[PET-OMat-S (machine-learned potential)] wurtzite ZnSe(11-20), 10.1 Å thick film: surface energy σ = 0.26 J m-2 [lab value: ZnSe (F-43m): surface energy = 0.6 J/m² ((110) face, fracture energy, fracture experiments)]
[LDA] ordered WS1.5Se0.5 (space group P3m1, No. 156), Fe_{W} center (next to 6 S), +1% biaxial strain in the (0001) plane, 1/8 doping (remark: doubtful: it includes the strain energy of another functional's geometry): energy of substitution = 2.65 eV
[PBEsol] C2 Hf1 Si1(11-20) (space group R3m, No. 160), 6.6 Å thick film: electron affinity = 3.04 eV
[PBE] Sc2InN3 (scandium indium nitride) (space group C2/m, No. 12): calculated energy band gap = 0.85 eV
[rSCAN] A15 Nb3Bi: N(E) within ~0.4 eV of EF = 0.599 states/eV per atom
[r2SCAN] SrCaTe2 (space group P4/mmm), (110) surface, 16.2 Å film: average nearest-neighbor distance = 3.225 Å, vertical distance between the film's topmost and bottommost nuclei = 13.41 Å, minimum distance between any two atoms = 3.115 Å
[PBEsol] TiN (titanium nitride): a-axis lattice constant = 4.204 Å, crystal density = 5.531 g/cm³, average nearest-neighbor distance = 2.102 Å, average distance d_avg from Ti to the 6 nearest atoms = 2.102 Å [lab value: a = 4.241 Å (NaCl type, 298 K, 50.0 at.% N), density = 5.4 g/cm³ (face-centred cubic, 298 K)]
[PBE] In5GaN6 (indium gallium nitride) (space group P3m1, No. 156), O_{N} center (site 6 of 6), 16.7% O substitution: a-axis lattice constant = 3.537 Å, cell length c = 17.33 Å, ⟨d⟩ from the doped site to its 4 NNs = 2.233 Å, ΔV_atom/V_atom = 1.736 %
[PBE] Fe5Ni (space group Cmmm), (010) surface, 12.1 Å film: N(E) within ~0.2 eV of EF = 1.054 states/eV per atom, spin polarization around the Fermi energy = -56.83 %, largest on-site spin moment = 2.767 μ_B
[HSE06] PbS (lead sulfide), (110)-oriented film, ~8 Å thick, outermost Pb replaced by Sn: E_vac − E_VBM = 5.41 eV
[PBE] Ga2AlP3 (space group Imm2), (100) surface, 5.8 Å film: E_vac − E_VBM = 5.40 eV
[PW91] Ge1 O3 Se1 Sn1, 2D slab (remark: doubtful: it includes the strain energy of another functional's geometry): mixing energy relative to isostructural SnGeO4 and SnGeSe4 sheets = 91.81 meV atom⁻¹
[r2SCAN] NiGa2S4, neutral S vacancy (3-fold site) in a sheet, 28-atom cell, from the pure elements (remark: doubtful: it includes the strain energy of another functional's geometry): energy of formation = 3.41 eV
[PBE] BaCaAl4Ga4 intermetallic (space group Cmmm, No. 65): average volume per atom = 21.9 A^3/atom
[PBE] AuAg intermetallic (space group R-3m, No. 166), neutral V_{Ag} center, supercell of 32 atoms, under gold-rich conditions: energy of formation = 0.53 eV
[PBEsol] H1 I1 Ni1 (space group P6_3/mmc, No. 194): N(E) within ~0.2 eV of EF = 0.482 states/eV per atom